Relaxed structures from a DFT study of O on C's site near the interface of SiO2 on the polar faces of 4H-SiC

They can include metastable forms and reference structures, such as a clean host or a free molecule. Learned potentials proposed many of the starting structures, and made any amorphous part.

A periodic cell (C90H8O64Si120, charge +2), relaxed in HSE06:
282
Lattice="11.0972 0 0 -0.4268 11.089 0 -0.8096 0.6209 25.9901" pbc="T T T"
C 4.064 4.626 0.435
C 3.168 7.628 0.581
C 7.955 1.054 0.736
C 4.927 1.643 0.652
C 0.944 5.292 0.67
Si 2.742 5.857 0.673
C 6.156 6.868 0.683
C 8.271 9.036 0.701
C 10.846 0.119 0.769
C 1.878 2.378 0.757
C 10.005 3.061 0.795
C 7.016 3.898 0.785
C 9.184 6.068 0.803
C 0.175 8.294 0.794
C 5.295 9.816 0.784
C 2.316 10.555 0.756
Si 3.612 2.891 1.216
Si 5.733 5.15 1.277
Si 7.858 7.329 1.341
Si 4.886 8.081 1.317
Si 1.878 8.819 1.326
Si 7.031 10.331 1.27
Si 1.451 0.655 1.382
Si 6.589 2.18 1.361
Si 0.601 3.57 1.378
Si 8.728 4.324 1.392
Si -0.23 6.594 1.418
Si 9.973 9.509 1.376
Si 4.029 11.048 1.364
Si 9.627 1.369 1.5
C 6.585 2.16 3.241
C 3.608 2.95 3.151
C 5.675 5.124 3.182
C 7.879 7.317 3.224
C 4.844 8.054 3.205
C 1.923 8.77 3.22
C 7.026 10.314 3.188
C 4.029 11.049 3.239
C 1.471 0.665 3.258
C 9.602 1.397 3.332
C 0.636 3.642 3.257
C 8.723 4.365 3.261
C -0.178 6.555 3.275
C 10.002 9.52 3.255
O 2.745 5.853 3.399
Si 6.596 8.573 3.841
Si 6.169 0.435 3.872
Si 3.177 1.185 3.868
Si 0.21 1.892 3.93
Si 8.293 2.636 3.9
Si 5.308 3.389 3.858
Si 2.323 4.075 3.9
Si 10.432 4.845 3.906
Si 7.43 5.603 3.861
Si 4.497 6.365 3.9
Si 1.459 7.114 3.93
Si 9.587 7.808 3.891
Si 3.606 9.322 3.878
Si 0.614 10.023 3.888
Si 8.724 10.753 3.906
C 5.308 3.386 5.745
C 7.433 5.598 5.741
C 4.449 6.348 5.746
C 6.585 8.567 5.729
C 6.168 0.42 5.752
C 3.183 1.181 5.757
C 0.201 1.902 5.792
C 8.294 2.634 5.769
C 2.341 4.13 5.752
C 10.439 4.852 5.771
C 1.492 7.077 5.768
C 9.585 7.805 5.763
C 3.605 9.309 5.759
C 0.623 10.03 5.771
C 8.723 10.755 5.776
Si 1.48 0.672 6.415
Si 9.575 1.396 6.395
Si 6.586 2.138 6.39
Si 3.619 2.889 6.413
Si 0.625 3.627 6.405
Si 8.72 4.361 6.384
Si 5.734 5.106 6.385
Si 2.76 5.848 6.422
Si -0.23 6.577 6.395
Si 7.861 7.33 6.37
Si 4.887 8.084 6.395
Si 1.909 8.814 6.415
Si 10.008 9.534 6.408
Si 7.014 10.282 6.405
Si 4.039 11.034 6.403
C 8.729 4.361 8.247
C 5.724 5.116 8.248
C 7.86 7.336 8.233
C 1.478 0.674 8.29
C 9.576 1.394 8.255
C 6.579 2.129 8.259
C 3.612 2.889 8.29
C 0.643 3.632 8.263
C 2.758 5.845 8.29
C -0.213 6.585 8.251
C 4.886 8.069 8.269
C 1.907 8.802 8.284
C 10.011 9.537 8.279
C 7.013 10.283 8.284
C 4.033 11.026 8.286
Si 6.991 3.859 8.847
Si 9.158 6.118 8.835
Si 7.874 0.921 8.926
Si 1.908 2.403 8.938
Si 10.036 3.107 8.86
Si 4.035 4.61 8.936
Si 1.048 5.348 8.929
Si 6.165 6.836 8.901
Si 3.189 7.573 8.934
Si 0.195 8.306 8.914
Si 8.295 9.05 8.912
Si 5.309 9.791 8.934
Si 2.332 10.529 8.928
Si -0.666 11.269 8.917
Si 4.883 1.654 8.955
C 10.051 3.095 10.709
C 6.982 3.85 10.686
C 9.161 6.123 10.673
C 7.877 0.925 10.824
C 1.907 2.413 10.83
C 4.037 4.612 10.826
C 1.051 5.345 10.822
C 6.165 6.833 10.785
C 3.193 7.571 10.824
C 0.193 8.297 10.791
C 8.294 9.047 10.795
C 5.308 9.787 10.826
C 2.327 10.528 10.804
C -0.67 11.277 10.797
C 4.879 1.653 10.869
Si 8.731 4.356 11.1
Si 1.47 0.678 11.415
Si 5.772 5.095 11.398
Si -0.26 6.563 11.407
Si 7.882 7.302 11.397
Si 1.895 8.802 11.428
Si 10.012 9.545 11.402
Si 7.02 10.282 11.447
Si 9.585 1.428 11.464
Si 6.606 2.166 11.46
Si 3.6 2.903 11.511
Si 0.601 3.623 11.467
Si 2.764 5.846 11.465
Si 4.902 8.063 11.475
Si 4.021 11 11.49
C 8.739 4.339 12.819
C 1.475 0.679 13.264
C 5.818 5.082 13.269
C -0.286 6.532 13.298
C 7.901 7.269 13.283
C 1.877 8.797 13.293
C 10.016 9.559 13.263
C 7.02 10.281 13.327
C 9.582 1.453 13.429
C 6.62 2.178 13.382
C 0.562 3.626 13.408
C 2.784 5.86 13.358
C 4.92 8.056 13.406
C 4.018 10.98 13.402
C 3.582 2.922 13.459
Si 10.193 4.793 13.85
Si 7.638 5.437 13.797
Si 9.595 7.815 13.849
Si 8.355 2.882 13.879
Si 4.556 6.298 13.927
Si 1.42 7.072 13.899
Si 0.617 10.047 13.886
Si 8.729 10.775 13.933
Si 6.168 0.43 13.969
Si 3.161 1.148 13.964
Si 0.224 1.873 13.997
Si 5.348 3.415 13.964
Si 2.245 4.197 14.042
Si 6.665 8.527 13.965
Si 3.554 9.214 14.038
C 8.719 4.407 15.134
H 1.259 7.143 15.345
O 9.541 7.945 15.475
O 0.67 10.215 15.526
O 6.057 0.441 15.58
O 2.952 1.029 15.59
O 5.509 3.628 15.59
O 4.793 6.159 15.55
O 6.996 8.562 15.59
O 3.323 8.933 15.649
O 8.736 10.513 15.559
O 0.427 1.657 15.651
O 1.987 4.484 15.651
Si 8.49 9.004 16.129
Si 1.529 0.544 16.218
H 8.703 4.448 16.219
Si 5.179 4.911 16.521
Si 6.221 0.741 17.145
H 10.402 1.759 17.097
Si 2.393 5.133 17.089
O 2.434 6.746 17.085
Si 3.073 8.239 17.11
O 7.45 1.768 17.316
O 3.87 4.567 17.401
O 6.263 5.27 17.656
O 8.755 8.945 17.695
O 4.891 1.448 17.753
O 4.53 8.18 17.79
O 1.223 11.493 17.816
O 6.072 10.396 17.855
O 10.017 1.539 17.954
O 2.077 9.093 18.058
O 1.494 4.576 18.313
Si 8.604 2.153 18.375
O 8.712 3.774 18.503
Si 5.578 9.061 18.629
O 8.946 6.474 18.706
Si 8.388 7.98 18.932
Si 1.476 10.316 18.926
O 6.779 8.066 19.043
Si 4.55 2.21 19.143
Si 5.869 5.034 19.249
O 2.985 2.588 19.266
O 5.468 3.483 19.423
Si 8.686 5.068 19.474
Si 1.878 3.69 19.623
O 0.067 10.02 19.649
H 4.824 5.935 19.726
O 8.165 1.462 19.776
O 4.864 9.553 19.979
O 7.216 5.221 20.131
O 0.527 2.994 20.184
O 2.505 10.649 20.157
O 4.95 1.163 20.301
O 9.054 8.579 20.266
O 9.777 4.844 20.643
Si 4.054 10.757 20.651
Si 10.087 9.69 20.797
O 2.433 4.643 20.851
Si 8.672 1.159 21.266
Si -0.522 3.586 21.272
O 9.241 10.969 21.312
O 9.542 2.449 21.742
O 1.067 6.695 21.755
Si 1.646 5.228 22.131
O -0.229 9.026 22.068
O 7.354 0.927 22.211
O 4.515 10.655 22.211
O 0.405 4.218 22.476
Si 0.195 7.638 22.726
Si 5.624 11.503 23.038
O 9.973 6.803 23.205
O 2.549 5.471 23.477
O 5.215 1.517 23.854
O 1.162 7.908 24.036
O 8.779 4.473 24.118
O 4.205 3.687 24.215
O 9.752 2.052 24.342
O 5.108 6.014 24.277
O 3.954 8.207 24.255
O 6.709 8.243 24.291
O 2.384 10.159 24.31
O 6.162 10.638 24.292
O -0.004 11.27 24.343
O 2.614 1.626 24.395
Si 9.561 5.876 24.442
O 8.72 10.386 24.355
Si 3.74 5.159 24.507
Si 4.095 2.195 24.747
Si 2.458 8.61 24.686
Si 5.34 7.533 24.796
Si 7.324 9.684 24.829
Si 1.492 11.354 24.898
Si 9.626 11.646 24.89
Si 8.775 3.131 25.053
O -0.125 5.601 25.263
O 7.429 2.157 25.355
O 8.586 6.785 25.37
H 0.979 3.001 25.653
H 6.241 4.5 25.681
H -0.664 8.879 25.69
H 4.467 10.452 25.681

A periodic cell (C90H8O64Si120, charge +1, net moment 1 μB), relaxed in HSE06:
282
Lattice="11.0972 0 0 -0.4268 11.089 0 -0.8096 0.6209 25.9901" pbc="T T T"
C 4.087 4.642 0.421
Si 0.604 3.719 0.457
C 1.903 2.382 0.603
C 3.178 7.641 0.602
C 4.931 1.654 0.656
C 9.955 3.058 0.701
Si 2.726 5.852 0.74
C 6.17 6.876 0.703
C 8.28 9.045 0.72
C 10.845 0.134 0.764
C 7.93 1.043 0.781
C 7.021 3.914 0.821
C 9.256 6.049 0.805
C 0.189 8.285 0.835
C 5.296 9.825 0.8
C 2.312 10.574 0.752
Si 3.601 2.93 1.192
C 1.129 5.32 1.152
Si 5.729 5.161 1.294
Si 7.895 7.321 1.334
Si 4.885 8.088 1.332
Si 1.892 8.829 1.34
Si 7.028 10.332 1.299
Si 1.447 0.706 1.352
Si 6.583 2.195 1.391
Si 8.752 4.329 1.395
Si 9.989 9.517 1.386
Si 4.026 11.064 1.365
Si 9.638 1.402 1.479
Si -0.161 6.57 1.498
C 3.6 2.99 3.142
C 1.472 0.71 3.24
C 5.672 5.157 3.207
C 7.886 7.339 3.231
C 4.849 8.081 3.228
C 1.926 8.8 3.241
C 7.025 10.335 3.21
C 4.026 11.079 3.247
C 9.601 1.434 3.321
C 6.58 2.189 3.267
C 8.728 4.39 3.271
C 10.002 9.558 3.269
C 0.636 3.703 3.431
C -0.209 6.621 3.356
O 2.784 5.914 3.543
Si 6.599 8.593 3.849
Si 6.166 0.461 3.881
Si 3.173 1.229 3.859
Si 0.211 1.939 3.909
Si 8.297 2.668 3.905
Si 5.3 3.422 3.865
Si 2.334 4.146 3.899
Si 10.424 4.9 3.931
Si 7.433 5.628 3.867
Si 4.497 6.4 3.94
Si 9.58 7.851 3.922
Si 3.608 9.351 3.889
Si 0.618 10.062 3.884
Si 8.728 10.792 3.905
Si 1.458 7.145 3.965
C 6.592 8.596 5.744
C 6.17 0.448 5.766
C 3.186 1.215 5.761
C 0.202 1.931 5.796
C 8.298 2.665 5.781
C 5.31 3.417 5.759
C 2.359 4.166 5.778
C 10.434 4.892 5.808
C 7.439 5.627 5.756
C 4.467 6.385 5.787
C 1.494 7.115 5.807
C 9.579 7.849 5.796
C 3.611 9.338 5.776
C 0.628 10.066 5.777
C 8.727 10.792 5.783
Si 1.483 0.707 6.414
Si 9.581 1.429 6.398
Si 6.589 2.168 6.394
Si 3.622 2.922 6.422
Si 0.635 3.662 6.401
Si 8.723 4.391 6.398
Si 5.741 5.136 6.4
Si 2.769 5.881 6.442
Si -0.231 6.616 6.414
Si 7.863 7.36 6.386
Si 4.895 8.116 6.412
Si 1.912 8.849 6.428
Si 10.011 9.572 6.417
Si 7.02 10.312 6.409
Si 4.039 11.065 6.408
C 1.484 0.703 8.299
C 9.582 1.422 8.265
C 6.585 2.156 8.271
C 3.62 2.914 8.306
C 0.649 3.659 8.272
C 8.731 4.387 8.267
C 5.732 5.14 8.268
C 2.764 5.875 8.313
C -0.211 6.615 8.274
C 7.863 7.362 8.253
C 4.892 8.1 8.29
C 1.912 8.834 8.302
C 10.017 9.57 8.293
C 7.019 10.31 8.295
C 4.038 11.054 8.298
Si 9.163 6.143 8.849
Si 7.881 0.948 8.931
Si 1.913 2.431 8.945
Si 10.044 3.134 8.867
Si 6.997 3.883 8.86
Si 4.04 4.635 8.947
Si 1.053 5.374 8.938
Si 6.169 6.862 8.914
Si 3.194 7.602 8.946
Si 0.2 8.335 8.925
Si 8.302 9.077 8.919
Si 5.315 9.819 8.943
Si 2.336 10.559 8.937
Si -0.659 11.299 8.925
Si 4.89 1.68 8.962
C 10.058 3.117 10.722
C 6.989 3.87 10.703
C 9.166 6.144 10.688
C 7.885 0.947 10.836
C 1.914 2.434 10.843
C 4.045 4.633 10.841
C 1.057 5.366 10.836
C 6.171 6.855 10.801
C 3.2 7.595 10.838
C 0.199 8.321 10.806
C 8.302 9.069 10.806
C 5.316 9.811 10.839
C 2.333 10.552 10.816
C -0.662 11.301 10.81
C 4.887 1.674 10.881
Si 8.738 4.377 11.111
Si 1.477 0.701 11.426
Si 5.779 5.115 11.409
Si -0.252 6.584 11.415
Si 7.888 7.323 11.405
Si 1.902 8.825 11.436
Si 10.019 9.568 11.411
Si 9.593 1.449 11.473
Si 6.613 2.186 11.47
Si 3.608 2.922 11.519
Si 0.608 3.644 11.476
Si 2.771 5.868 11.472
Si 4.909 8.086 11.484
Si 7.029 10.303 11.454
Si 4.027 11.023 11.497
C 8.747 4.355 12.831
C 1.483 0.696 13.278
C 5.827 5.098 13.281
C -0.277 6.549 13.307
C 7.909 7.286 13.292
C 1.885 8.815 13.303
C 10.023 9.577 13.274
C 7.03 10.296 13.336
C 9.59 1.47 13.446
C 6.629 2.193 13.396
C 0.57 3.643 13.42
C 2.794 5.878 13.368
C 4.928 8.073 13.417
C 4.025 10.998 13.411
C 3.591 2.937 13.471
Si 7.647 5.454 13.807
Si 8.364 2.899 13.892
Si 10.201 4.81 13.86
Si 4.566 6.315 13.936
Si 1.429 7.089 13.906
Si 9.605 7.831 13.855
Si 0.624 10.062 13.895
Si 8.736 10.79 13.947
Si 6.177 0.441 13.971
Si 3.168 1.163 13.979
Si 0.233 1.889 14.011
Si 5.357 3.43 13.974
Si 2.257 4.212 14.044
Si 6.674 8.543 13.973
Si 3.563 9.231 14.046
C 8.728 4.426 15.147
H 1.269 7.158 15.352
O 9.553 7.955 15.482
O 0.675 10.223 15.536
O 6.065 0.423 15.582
O 2.958 1.036 15.607
O 5.52 3.64 15.601
O 4.81 6.175 15.56
O 7.006 8.568 15.599
O 8.743 10.518 15.574
O 0.439 1.667 15.667
O 2.008 4.491 15.653
O 3.334 8.948 15.658
Si 8.5 9.007 16.14
Si 1.535 0.547 16.236
H 8.711 4.466 16.232
Si 5.197 4.926 16.53
Si 6.245 0.708 17.145
H 10.421 1.749 17.094
Si 2.41 5.141 17.087
O 2.441 6.753 17.081
Si 3.089 8.241 17.113
O 7.468 1.742 17.308
O 3.889 4.588 17.41
O 6.285 5.274 17.664
O 8.768 8.923 17.705
O 4.915 1.402 17.761
O 4.55 8.161 17.783
O 6.111 10.363 17.845
O 1.217 11.474 17.835
O 10.031 1.501 17.941
O 2.1 9.088 18.069
O 1.507 4.571 18.296
Si 8.62 2.11 18.374
O 8.721 3.73 18.501
Si 5.6 9.037 18.624
O 8.96 6.433 18.689
Si 8.405 7.939 18.93
Si 1.484 10.298 18.946
O 6.795 8.035 19.044
Si 4.579 2.184 19.14
O 3.017 2.573 19.222
Si 5.898 5.01 19.256
O 5.506 3.454 19.399
Si 8.712 5.027 19.469
Si 1.908 3.669 19.591
O 0.092 9.964 19.688
O 8.185 1.394 19.762
H 4.851 5.899 19.75
O 4.875 9.543 19.96
O 0.558 2.941 20.106
O 7.246 5.19 20.135
O 2.519 10.64 20.165
O 4.962 1.149 20.313
O 9.077 8.514 20.268
O 9.815 4.787 20.62
Si 4.07 10.738 20.657
O 2.468 4.617 20.813
Si -0.99 9.614 20.831
Si -0.474 3.516 21.218
Si 8.696 1.097 21.257
O 9.249 10.896 21.318
O 9.591 2.382 21.691
O 1.064 6.624 21.766
Si 1.683 5.167 22.119
O -0.243 8.929 22.106
O 7.373 0.886 22.196
O 4.542 10.61 22.205
O 0.475 4.109 22.403
Si 0.177 7.529 22.766
Si 5.642 11.471 23.034
O 9.951 6.672 23.187
O 2.585 5.408 23.454
O 5.223 1.497 23.808
O 8.379 4.417 24.033
O 1.15 7.796 24.072
O 4.254 3.677 24.224
O 9.553 2.016 24.307
Si 9.451 5.652 24.331
O 5.113 6.024 24.272
O 3.948 8.215 24.277
O 6.736 8.214 24.335
O 2.275 10.097 24.277
O 6.179 10.61 24.286
O -0.02 11.393 24.328
O 2.676 1.575 24.366
O 8.743 10.355 24.37
Si 3.761 5.144 24.525
Si 4.135 2.182 24.746
Si 2.429 8.565 24.717
Si 5.335 7.532 24.819
O -0.347 4.84 24.869
Si 7.341 9.668 24.853
Si 1.482 11.347 24.889
Si 9.592 11.667 24.888
Si 8.555 3.101 24.996
O 7.254 2.126 25.378
O 8.739 6.688 25.382
H 1.257 2.769 25.53
H 6.233 4.522 25.717
H -0.657 8.832 25.732
H 4.473 10.453 25.696

A periodic cell (C90H8O64Si120, charge +1, net moment 1 μB), relaxed in HSE06:
282
Lattice="11.0972 0 0 -0.4268 11.089 0 -0.8096 0.6209 25.9901" pbc="T T T"
C 4.09 4.607 0.408
C 0.951 5.286 0.592
C 3.174 7.653 0.557
C 7.957 1.049 0.748
C 4.934 1.644 0.651
C 6.151 6.865 0.688
C 8.275 9.032 0.708
C 10.851 0.119 0.774
C 1.889 2.381 0.762
C 10.008 3.057 0.795
C 7.026 3.9 0.796
Si 2.733 5.842 0.775
C 9.189 6.071 0.805
C 0.187 8.295 0.801
C 5.303 9.815 0.793
C 2.321 10.557 0.756
Si 3.627 2.913 1.212
Si 5.717 5.138 1.274
Si 7.854 7.322 1.343
Si 4.866 8.077 1.315
Si 1.902 8.809 1.324
Si 7.033 10.327 1.275
Si 1.462 0.66 1.379
Si 6.593 2.182 1.363
Si 0.615 3.592 1.357
Si 8.736 4.325 1.393
Si -0.199 6.578 1.397
Si 9.984 9.503 1.376
Si 4.034 11.049 1.359
Si 9.633 1.371 1.501
C 6.589 2.162 3.248
C 3.613 2.954 3.161
C 5.676 5.126 3.194
C 7.881 7.316 3.23
C 4.846 8.051 3.216
C 1.928 8.767 3.23
C 7.03 10.312 3.196
C 4.033 11.05 3.243
C 1.477 0.666 3.261
C 9.608 1.398 3.336
C 0.644 3.649 3.254
C 8.728 4.366 3.267
C -0.169 6.551 3.271
C 10.007 9.519 3.26
O 2.76 5.86 3.585
Si 6.594 8.57 3.84
Si 6.172 0.435 3.871
Si 3.183 1.192 3.864
Si 0.219 1.9 3.923
Si 8.298 2.638 3.899
Si 5.31 3.393 3.861
Si 2.331 4.092 3.907
Si 10.44 4.847 3.902
Si 7.428 5.602 3.86
Si 4.493 6.364 3.921
Si 1.471 7.107 3.942
Si 9.595 7.801 3.884
Si 3.609 9.32 3.879
Si 0.623 10.02 3.885
Si 8.73 10.752 3.904
C 7.439 5.597 5.747
C 6.59 8.568 5.736
C 6.172 0.421 5.758
C 3.188 1.181 5.762
C 0.205 1.904 5.794
C 8.298 2.635 5.774
C 5.312 3.388 5.755
C 2.343 4.123 5.772
C 10.446 4.853 5.775
C 4.465 6.352 5.776
C 1.488 7.085 5.79
C 9.589 7.805 5.765
C 3.61 9.308 5.768
C 0.627 10.032 5.775
C 8.728 10.756 5.78
Si 1.484 0.674 6.411
Si 9.58 1.397 6.392
Si 6.589 2.139 6.389
Si 3.621 2.889 6.417
Si 0.631 3.628 6.407
Si 8.727 4.362 6.382
Si 5.74 5.109 6.393
Si 2.764 5.849 6.426
Si -0.226 6.58 6.399
Si 7.865 7.33 6.368
Si 4.893 8.084 6.402
Si 1.911 8.815 6.419
Si 10.013 9.533 6.404
Si 7.019 10.283 6.403
Si 4.041 11.033 6.403
C 7.864 7.336 8.238
C 1.482 0.675 8.294
C 9.58 1.394 8.258
C 6.583 2.129 8.265
C 3.617 2.888 8.3
C 0.644 3.631 8.271
C 8.732 4.361 8.253
C 5.73 5.114 8.26
C 2.761 5.846 8.301
C -0.213 6.584 8.26
C 4.89 8.072 8.281
C 1.91 8.804 8.294
C 10.014 9.537 8.283
C 7.016 10.283 8.289
C 4.037 11.027 8.292
Si 9.161 6.117 8.838
Si 7.878 0.921 8.925
Si 1.911 2.403 8.94
Si 10.039 3.107 8.862
Si 6.995 3.858 8.851
Si 4.038 4.61 8.94
Si 1.051 5.349 8.932
Si 6.168 6.837 8.904
Si 3.192 7.574 8.938
Si 0.198 8.306 8.915
Si 8.299 9.05 8.911
Si 5.312 9.792 8.937
Si 2.335 10.531 8.93
Si -0.662 11.269 8.916
Si 4.887 1.654 8.957
C 10.053 3.094 10.715
C 6.985 3.848 10.694
C 9.162 6.122 10.679
C 7.88 0.925 10.829
C 1.909 2.412 10.836
C 4.04 4.611 10.834
C 1.053 5.344 10.829
C 6.168 6.833 10.792
C 3.195 7.571 10.831
C 0.195 8.297 10.796
C 8.297 9.047 10.799
C 5.311 9.788 10.832
C 2.329 10.528 10.81
C -0.667 11.277 10.801
C 4.882 1.652 10.875
Si 8.733 4.356 11.103
Si 1.472 0.678 11.417
Si 5.775 5.095 11.401
Si -0.258 6.563 11.408
Si 7.884 7.301 11.398
Si 1.897 8.803 11.429
Si 10.014 9.545 11.403
Si 7.022 10.282 11.449
Si 9.588 1.427 11.465
Si 6.608 2.165 11.463
Si 3.603 2.902 11.513
Si 0.603 3.622 11.469
Si 2.766 5.846 11.467
Si 4.904 8.063 11.477
Si 4.023 11 11.492
C 8.741 4.338 12.823
C 1.476 0.678 13.268
C 5.82 5.081 13.275
C -0.285 6.532 13.302
C 7.902 7.269 13.287
C 1.878 8.797 13.296
C 10.017 9.559 13.267
C 7.021 10.28 13.332
C 9.584 1.452 13.434
C 6.622 2.177 13.388
C 0.564 3.625 13.412
C 2.785 5.86 13.363
C 4.921 8.055 13.411
C 4.019 10.979 13.406
C 3.583 2.921 13.465
Si 7.64 5.436 13.8
Si 8.357 2.881 13.883
Si 10.195 4.792 13.852
Si 4.557 6.297 13.93
Si 1.421 7.072 13.901
Si 9.597 7.815 13.851
Si 0.618 10.046 13.889
Si 8.73 10.774 13.936
Si 6.169 0.428 13.972
Si 3.162 1.147 13.968
Si 0.225 1.873 14
Si 5.349 3.414 13.968
Si 2.246 4.196 14.045
Si 6.666 8.526 13.966
Si 3.555 9.214 14.04
C 8.722 4.407 15.139
H 1.258 7.145 15.347
O 9.542 7.944 15.478
O 0.669 10.214 15.53
O 6.055 0.436 15.583
O 2.952 1.027 15.594
O 5.509 3.627 15.595
O 4.794 6.158 15.555
O 6.995 8.559 15.593
O 8.737 10.51 15.563
O 0.428 1.656 15.656
O 1.987 4.482 15.655
O 3.321 8.932 15.651
Si 8.49 9.001 16.131
Si 1.529 0.542 16.223
H 8.704 4.447 16.224
Si 5.178 4.91 16.526
Si 6.218 0.737 17.148
H 10.397 1.758 17.093
Si 2.39 5.13 17.093
O 2.432 6.743 17.087
Si 3.071 8.237 17.112
O 7.447 1.764 17.315
O 3.869 4.566 17.404
O 6.261 5.268 17.66
O 8.751 8.938 17.696
O 4.887 1.444 17.754
O 4.53 8.174 17.786
O 1.222 11.488 17.82
O 10.011 1.535 17.949
O 6.07 10.392 17.856
O 2.077 9.09 18.06
O 1.49 4.573 18.314
Si 8.6 2.147 18.378
O 8.707 3.768 18.501
Si 5.573 9.056 18.629
O 8.941 6.466 18.704
Si 8.383 7.972 18.933
Si 1.472 10.31 18.933
O 6.773 8.059 19.039
Si 4.544 2.204 19.146
O 2.982 2.591 19.264
Si 5.868 5.026 19.255
O 5.469 3.474 19.42
Si 8.685 5.06 19.478
Si 1.873 3.691 19.63
O 0.058 10.01 19.643
H 4.822 5.926 19.731
O 8.161 1.452 19.773
O 4.852 9.546 19.973
O 7.215 5.214 20.133
O 0.522 2.985 20.175
O 2.499 10.643 20.162
O 4.941 1.155 20.3
O 9.045 8.573 20.263
O 9.778 4.833 20.64
Si 4.049 10.748 20.661
Si 10.083 9.679 20.8
O 2.422 4.643 20.852
Si 8.666 1.149 21.267
Si -0.521 3.575 21.275
O 9.236 10.961 21.302
O 9.538 2.44 21.732
O 1.038 6.674 21.763
O -0.236 9.013 22.06
O 7.347 0.918 22.203
Si 1.644 5.221 22.151
O 4.525 10.642 22.21
O 0.406 4.195 22.475
Si 0.175 7.625 22.742
Si 5.624 11.495 23.049
O 9.926 6.81 23.188
O 2.555 5.457 23.475
O 5.208 1.505 23.849
O 1.143 7.916 24.027
O 8.712 4.465 24.104
O 4.218 3.68 24.175
O 3.945 8.21 24.242
O 9.73 2.051 24.34
O 5.103 6.015 24.268
O 6.693 8.249 24.291
O 2.368 10.157 24.278
O 6.173 10.643 24.299
O -0.005 11.289 24.343
O 2.618 1.627 24.395
Si 9.507 5.87 24.423
O 8.722 10.384 24.36
Si 3.74 5.144 24.528
Si 4.097 2.203 24.744
Si 2.445 8.606 24.699
Si 5.322 7.531 24.798
Si 7.326 9.676 24.839
Si 1.497 11.35 24.895
Si 9.625 11.65 24.896
Si 8.757 3.134 25.056
O -0.198 5.546 25.214
O 7.416 2.153 25.364
O 8.549 6.785 25.365
H 0.997 3.005 25.658
H 6.247 4.506 25.691
H -0.643 8.884 25.695
H 4.47 10.448 25.689
